| compound | space group | functional | result |
|---|---|---|---|
| MgRh5In4 | P4/mmm | r²SCAN | mean Mg Bader volume 5.3 Å3; mean Rh Bader volume 19.3 Å3; mean In Bader volume 14.8 Å3 |
| LiCeSb2 | P4/nmm | r2SCAN+rVV10 | mean Li Bader volume 3.8 Å3; mean Ce Bader volume 22.6 Å3; mean Sb Bader volume 37.6 Å3 |
| Ni3Al15Ge4 | Im-3m | r²SCAN | mean Ni Bader volume 32.4 Å3; mean Al Bader volume 10.1 Å3; mean Ge Bader volume 29.8 Å3 |
| CuBi2 | C2/m | r2SCAN+rVV10 | mean Cu Bader volume 14.3 Å3; mean Bi Bader volume 29.8 Å3 |
| Ba2NiSn6 | P-3m1 | r²SCAN | mean Ba Bader volume 28.5 Å3; mean Ni Bader volume 16.0 Å3; mean Sn Bader volume 31.7 Å3 |
| Na2GaAs2 | C2/m | r²SCAN | mean Na Bader volume 10.5 Å3; mean Ga Bader volume 18.6 Å3; mean As Bader volume 38.4 Å3 |
| Ag3Mg4F12 | Im-3 | r²SCAN | mean Ag Bader volume 16.3 Å3; mean Mg Bader volume 4.5 Å3; mean F Bader volume 13.5 Å3 |
| Sc6Ge5 | Ibam | r²SCAN | mean Sc Bader volume 11.8 Å3; mean Ge Bader volume 29.2 Å3 |
| LiHg2IO6 | R-3 | r²SCAN | mean Li Bader volume 3.3 Å3; mean Hg Bader volume 17.4 Å3; mean I Bader volume 8.4 Å3; mean O Bader volume 12.4 Å3 |
| HfMnRu2 | Fm-3m | r²SCAN | mean Hf Bader volume 12.3 Å3; mean Mn Bader volume 11.2 Å3; mean Ru Bader volume 18.9 Å3 |
| Bi2MoSbO8 | Cmmm | r2SCAN+U | mean Bi Bader volume 17.1 Å3; mean Mo Bader volume 10.5 Å3; mean Sb Bader volume 9.8 Å3; mean O Bader volume 14.3 Å3 |
| half-Heusler YPdBi | F-43m | r²SCAN | mean Y Bader volume 16.5 Å3; mean Pd Bader volume 24.3 Å3; mean Bi Bader volume 33.9 Å3 |
| Rb3Ca2BiO6 | C2/m | r²SCAN | mean Rb Bader volume 22.8 Å3; mean Ca Bader volume 12.2 Å3; mean Bi Bader volume 13.4 Å3; mean O Bader volume 16.0 Å3 |
| γ-MnP4 | - | r²SCAN | mean Mn Bader volume 9.9 Å3; mean P Bader volume 15.6 Å3 |
| C6H17BClN | P21 | r2SCAN+rVV10 | mean C Bader volume 8.6 Å3; mean H Bader volume 6.4 Å3; mean B Bader volume 2.6 Å3; mean N Bader volume 8.1 Å3; mean Cl Bader volume 30.7 Å3 |
| Ni7SiAs2P2 | I4/mmm | r²SCAN | mean Ni Bader volume 11.0 Å3; mean Si Bader volume 10.8 Å3; mean As Bader volume 18.4 Å3; mean P Bader volume 17.1 Å3 |